With B3LYP-D4/C-PCM, we obtain for the transition state in the aqueous cleavage of the In-O bond of InF2(H2O)-OIn(OH)2(H2O) (a cluster model of In2O3) by OH⁻ (3 further explicit waters, etchant at 1 mol/L, hydrolysis; at this point: In-O breaks) a In-O distance (bond to the leaving group) of 2.993 Å and a magnitude of the imaginary frequency of 111 cm-1. With B3LYP-D4/C-PCM, we obtain for the transition state in the aqueous cleavage of the In-O bond of In(OH)2(H2O)-OIn(OH)2(H2O) (a cluster model of In2O3) by water (helped by NH3) (3 further explicit waters, etchant at 1 mol/L, hydrolysis; at this point: In-O breaks) a In-O distance (bond to the leaving group) of 3.196 Å and a magnitude of the imaginary frequency of 85 cm-1. With B3LYP-D4/C-PCM, we obtain for the first activated complex formed as HBr splits the indium–oxygen bond of In(OH)₂(H₂O)-OIn(OH)₂(H₂O) (a cluster mimicking In₂O₃) in aqueous solution (3 further explicit waters, etchant at 1 mol/L, its parts already together, a path on which the metal first binds the new group; at this point: In-Br forms) a In-O distance (bond to the leaving group) of 2.145 Å, a magnitude of the imaginary frequency of 47 cm-1, a In-Br distance (forming bond) of 3.502 Å and an angle between the forming bond and the bond to the leaving group of 68 degrees. With PBE0-D3(BJ), we obtain for gaseous In(OH)2 a In-O distance (centre to ligand) of 2.004 Å, an intrinsic atomic orbital charge on the central In of 0.91 e and a Bader charge on the central In of 1.19 e. With B3LYP-D4/C-PCM, we obtain for the third transition state in the aqueous cleavage of the In-O bond of [In(OH)3-OSi(OH)3]⁻ (a cluster model of a silicate of In) by H2O2 (keeping its O-O bond) (3 further explicit waters, etchant at 1 mol/L, a path on which the metal first binds the new group; at this point: In-O breaks) a In-O distance (bond to the leaving group) of 3.049 Å and a magnitude of the imaginary frequency of 47 cm-1. Calculations on the first intermediate for In-O bond breaking with aqueous HF₂⁻ as the etching species (In₂O₃ represented by the In(OH)₂(H₂O)-OIn(OH)₂(H₂O) cluster) (3 further explicit waters, etchant at 1 mol/L, a path on which the metal first binds the new group; at this point: with the bond whole and a new group other than water on the metal) with B3LYP-D4/C-PCM yield a In-O distance (bond to the leaving group) of 2.156 Å, a In-F distance (new bond) of 2.130 Å and an angle between the new bond and the bond to the leaving group of 90 degrees. Calculations on the second transition state in the aqueous cleavage of the In-O bond of In(OH)2(H2O)-OIn(OH)2(H2O) (a cluster model of In2O3) by NH2OH (by its O) (3 further explicit waters, etchant at 1 mol/L, a path on which the metal first binds the new group; at this point: H transfer) with B3LYP-D4/C-PCM yield a In-O distance (bond to the leaving group) of 2.175 Å and a magnitude of the imaginary frequency of 471 cm-1. Calculations on the second transition state in the aqueous cleavage of the In-O bond of In(OH)2(H2O)-OIn(OH)2(H2O) (a cluster model of In2O3) by HO2⁻ (keeping its O-O bond) (3 further explicit waters, etchant at 1 mol/L, a path on which the metal first binds the new group; at this point: 2 H transfers) with B3LYP-D4/C-PCM yield a In-O distance (bond to the leaving group) of 2.172 Å and a magnitude of the imaginary frequency of 1047 cm-1.